Simulation summary

formula & space group & case & theory & remark & result \\
\hline
Pt-Au compound PtAu$_{3}$ & P$\bar{6}$m2 & (11$\bar{2}$0) surface, 5.6 Å thick & PBEsol & - & mean density of states in a window of roughly ±0.2 eV centred on E$_{F}$ 0.482 states/eV per atom \\
Ir-Rh compound Ir$_{3}$Rh & - & (0001) slab, approx. thickness 11 Å, Zn instead of the outermost Ir & r2SCAN & doubtful & mean density of states in a window of roughly ±0.2 eV centred on E$_{F}$ 0.888 states/eV per atom \\
tantalum chromium selenide (Ta$_{2}$CrSe$_{6}$) & C2/m & - & rVV10 & - & mean density of states in a window of roughly ±0.2 eV centred on E$_{F}$ 0.359 states/eV per atom; near-E$_{F}$ spin polarization -40.45 %; G$_{VRH}$ 17.77 GPa; modulus of elasticity (Hill average) 45.75 GPa; highest spin moment of any atom 2.536 μB; Hill-averaged Poisson ratio 0.288 \\
La-Y-Al compound LaY$_{5}$Al$_{4}$ & P4/mmm & (101) surface, 10.5 Å thick & HSE06 & doubtful & mean density of states in a window of roughly ±0.2 eV centred on E$_{F}$ 0.626 states/eV per atom \\
Au-Ag-Ga compound Au$_{5}$Ag$_{6}$Ga & - & (001) slab, approximately 12 Å in thickness, {110}-oriented in the parent tetragonal frame, lithium in place of the outermost silver & r2SCAN & doubtful & mean density of states in a window of roughly ±0.2 eV centred on E$_{F}$ 0.277 states/eV per atom \\
LaRh6In5 & Cmmm & (010) surface, 20.4 Å film & HISS & - & mean density of states in a window of roughly ±0.2 eV centred on E$_{F}$ 0.339 states/eV per atom \\
Cr-Rh compound CrRh$_{5}$ & P$\bar{6}$2m & (10$\bar{1}$0) surface, 8.0 Å thick & r²SCAN+rVV10 & - & mean density of states in a window of roughly ±0.2 eV centred on E$_{F}$ 1.492 states/eV per atom \\
RhPdZnGa & F-43m & (110) surface, 17.0 Å film & PBEsol & - & mean density of states in a window of roughly ±0.2 eV centred on E$_{F}$ 0.389 states/eV per atom \\
Rh-Cu-Al compound Rh$_{2}$CuAl & Fm$\bar{3}$m & (110) surface, 8.3 Å thick & rev-vdW-DF2 & - & mean density of states in a window of roughly ±0.2 eV centred on E$_{F}$ 0.935 states/eV per atom \\
iron rhodium sulfide (FeRhS$_{4}$) & P2$_{1}$/c & (010) surface, 11.0 Å thick & PBEsol & - & mean density of states in a window of roughly ±0.2 eV centred on E$_{F}$ 0.425 states/eV per atom; near-E$_{F}$ spin polarization 5.33 %; highest spin moment of any atom 0.464 μB \\
W-Pd compound WPd$_{4}$ & I4/m & (001) surface, 5.7 Å thick & r2SCAN & - & mean density of states in a window of roughly ±0.2 eV centred on E$_{F}$ 0.867 states/eV per atom \\
Y-Sc-Ag compound Y$_{3}$ScAg$_{2}$ & P4/mmm & (110) surface, 10.1 Å thick & r2SCAN & - & mean density of states in a window of roughly ±0.2 eV centred on E$_{F}$ 1.053 states/eV per atom \\